| compound | space group | case | method | remark | result |
|---|---|---|---|---|---|
| wurtzite Zn$_{0.67}$Mg$_{0.33}$O(0001) capacitor with Ti(0001) electrodes under short-circuit boundary conditions | - | single-domain film 8 cation planes thick, less abundant cation ordered in zigzag chains, hexagonal close-packed titanium strained to match the film | RPBE on r²SCAN+rVV10 geometries | the same calculation in HSE06 missed its lab check; an electrode reconstructed; an interface reacted; a band edge is near the Fermi level in r2SCAN+rVV10, so carriers may spill into the film | n-type Schottky barrier with polarisation pointing away from the interface -0.53 eV; n-type Schottky barrier with polarisation pointing towards the interface -0.30 eV; Φ$_p$ (P pointing away from the interface) 2.36 eV; hole barrier height for polarization directed toward the interface 2.13 eV |
| polar o-phase (Pca21) HfO$_2$ containing uncompensated O vacancies at a site concentration of 3.12% | - | in-plane lattice fixed to that of the (001)-oriented polar phase under -2% biaxial strain, own lowest-energy orientation, Hf$_{32}$O$_{62}$ supercell | r²SCAN+rVV10 | - | cell volume per cation 33.01 Å3; average in-plane normal stress, (σ$_1$ + σ$_2$)/2, tension positive 0.2 GPa |
| Ge dangling bond (backed by two Ge and one Si) with added NH2 near the interface of SiO2 on relaxed Si0.25Ge0.75(001) | - | 0.5 Å from interface 2 on the Si$_{0.25}$Ge$_{0.75}$ side | r2SCAN | one site in one model; the site was built around H, so may be tight; a lower structure may be missing; not checked against measurements | passivation reaction energy (negative = exothermic) with N$_2$ and H$_2$ molecules as reservoirs, E$_F$ at mid-gap of Si$_{0.25}$Ge$_{0.75}$ -1.05 eV; passivation energy E$_{pass}$ (NH$_3$ in, 1/2 H$_2$ out, negative = exothermic) at midgap Fermi level of Si$_{0.25}$Ge$_{0.75}$ -0.06 eV |
| wurtzite GaN | - | B-Be pair ($\mathrm{B_{Ga}}$–$\mathrm{Be_{Ga}}$), charge 0, Cs symmetry, local vibrational mode: the 4th highest of 11 | r2SCAN | may lie within the host's longitudinal optical band | harmonic frequency ω 757 1/cm; harmonic LVM frequency for ¹⁰B instead of ¹¹B at the defect B site 771 1/cm |
| amorphous In-Ga-Zn oxide (In:Ga:Zn = 3:1:1) | - | O atom (bonded to 2 In, 1 Ga and 1 Zn at 1.86 to 2.53 Å), defect-free, quenched sample 7 | r²SCAN with semicore states | such values missed their lab check; a learned potential made the glass | ¹⁷O quadrupolar coupling constant C_Q 2.23 MHz |
| C1 Nb1 | Fm$\bar{3}$m, No. 225 | Li dissolved, chemical potentials bounded by the elemental phases or spontaneous vacancy formation, competing compounds not considered | optB86b-vdW on r²SCAN geometries | the same calculation in r2SCAN missed its lab check; may not be converged with the cell's size; this route is in doubt | Nb-rich equilibrium activation enthalpy of diffusion via V_Nb, with its most stable site as the zero of energy 8.19 eV; Q (V_Nb mechanism, equilibrium, C-rich, from the most stable site) 8.07 eV |
| In$_2$O$_3$ in the amorphous state | - | In atom (bonded to 5 O; 3.66 Å from the defect) at interstitial H (charge +1; as a hydroxyl; nearest metals In at 2.6 Å, In at 2.6 Å, In at 2.6 Å, In at 2.7 Å and In at 2.8 Å) | HSE06 on r²SCAN geometries | such values missed their lab check, which had only other elements; a learned potential made the glass | ¹¹⁵In NMR quadrupolar coupling parameter C_Q -231 MHz |
| 6-layer WSe$_2$ slab with layer sequence AbA, CaC, BcB, CaC, AbA, BcB, listed from the bottom | - | stacking listed bottom to top, anions in uppercase | LDA | not checked against measurements | energy of the valence band top measured from the vacuum level above -5.161 eV; conduction-band minimum (CBM) measured from the upper-surface vacuum level -4.238 eV |
| amorphous In-Ga-Zn oxide (In:Ga:Zn = 5:1:3) | - | Zn atom (neighbours O at 1.94, 1.96 and 1.97 Å; H at 1.64 Å; nearest metal Zn at 2.89 Å; 1.64 Å from the defect) at an O vacancy holding one H (charge -1; as H on metal; the missing O was bonded to 2 In and 2 Zn; nearest metals In at 1.6 Å, In at 2.0 Å, Zn at 2.1 Å, Zn at 3.2 Å and Zn at 3.5 Å) | LAK ΔSCF on r²SCAN geometries | not checked against measurements; a learned potential made the glass; metals trap two of the electrons, and in HSE06 such forms are almost never as stable as charge +1; without the cell's charged background, about 0.2 eV higher per unit of positive charge | E$_B$(Zn 2p) − ⟨E$_B$(Zn 2p, defect-free film)⟩ 0.05 eV |
| dissociation of adsorbed HI into adsorbed H and I on Ir(111) with 13.6 preadsorbed F atoms per nm² | - | surface cell area 1.03 nm² | RPBE//rev-vdW-DF2 | not checked against measurements; an adsorbed state may be short-lived | surface reaction energy ΔE, each adsorbate in its own cell -0.38 eV |
| Si$_4$O$_5$N$_2$ in the amorphous state | - | one NH3 molecule, at one cell's bottleneck, in a ring of 8 Si, 3 N and 5 O atoms, centred 2.03 Å from the nearest atom of the undisturbed glass, closest contact H to O 1.94 Å | r²SCAN+rVV10 | a learned potential made the glass; a lower path may be missing | length of the diffusive jump over the energy barrier 1.3 Å; max. net displacement of a matrix atom in the diffusion jump 0.8 Å; single-hop migration barrier from the shallower site (coarser settings) 0.61 eV; E$_{TS}$ − E(deeper site) for that single hop at coarser settings 1.15 eV |
| N1 Ti1 | Fm$\bar{3}$m, No. 225 | [11$\bar{2}$]-oriented open step on the titanium-terminated (111) face, (153) vicinal surface, unreconstructed, single-layer step, terrace 4.5 Å, lowest-energy edge termination in PBEsol at midway chemical potentials, lowest-coordinated atom Ti with 3 neighbours, nonstoichiometric with +1 N per period w.r.t. bulk and terraces | r²SCAN+rVV10 on rescaled PBEsol geometries | this method missed its lab check; run without spin, though a magnetic state lies lower; the unreconstructed terrace may be unstable against steps | E$_{step}$ per period (μ halfway between the pure-element limits) -898 meV; step line energy at the midpoint of the chemical potential range bounded by the pure elements -173.2 meV/Å; E$_{step}$ per period (Ti-rich, μ_Ti = μ of pure Ti) 1147 meV; E$_{step}$ per period (N-rich, μ_N = μ of pure N) -2944 meV |